First-principles data

- tetragonal AgAuI$_2$ (#115): DFT-r2SCAN density 6.70 g/cc, decomposition energy (negative if stable) 99 meV per atom, E$_{coh}$ 2.30 eV atom⁻¹
- CaGa2Al (I41/amd): r²SCAN+rVV10 density 4.19 g/cc, E$_{coh}$ 3.49 eV atom⁻¹, DOS at the Fermi level 0.337 per eV per atom